DFT results

CuZnF5 (C2/c) by r²SCAN → formation energy -2.02 eV/atom
Cs4AtBr3 (Cmmm) by r2SCAN+rVV10 shifted to the HSE06 gap → direct-transition absorption onset at α = 1 × 10⁴ cm⁻¹ 4.77 eV, calculated excess of the optical onset over the energy gap 0.18 eV, direct-transition absorption onset at α = 10 × 10⁴ cm⁻¹ 5.44 eV, 589 nm absorption coefficient due to k-conserving transitions 0.00 per μm, η_max of an ideal 0.5 μm thick solar cell (direct transitions only) 0.0 %
Cs2Sc2PaS6 (C2/m) by r2SCAN+rVV10 → magnetization 0.037 T
Tl2Hg3Se4 (C2/c) by r2SCAN+rVV10 → energy above the convex hull 0.0 meV atom⁻¹, cohesive energy (E_coh) 2.30 eV/atom, mass density 8.83 g/cc, E_form (SOC) -0.312 eV/atom
V6Mo (R-3) by r²SCAN → CIE 1976 lightness 80, a* coordinate in CIELAB color space -2, b* (CIELAB color) 3, C* 4
Ta6W5Ge (Immm) by r²SCAN → plasma energy ħω_p 4.04 eV, rms Fermi velocity ⟨v_F²⟩^(1/2) 4.36 ×10⁵ m/s, product of electrical resistivity ρ and carrier mean free path λ 14.4 ×10⁻¹⁶ Ω m², minimum plasma frequency 3.70 eV, Drude plasma energy (maximum over directions) 4.35 eV, ρ0λ along the best axis 11.8 ×10⁻¹⁶ Ω m²
Ba4BiSe2 (I41/amd) by HSE → calculated band gap 0.00 eV
Tb2ZrSe5 (Pnma) by r2SCAN shifted to the HSE06 gap → zero-frequency electronic refractive index 3.04, electronic part of the relative permittivity (εel) 9.23, real refractive index (589 nm) 3.51, long-wavelength birefringence 0.073, optical birefringence at 589 nm 0.195, direct-transition absorption onset at α = 1 × 10⁴ cm⁻¹ 1.97 eV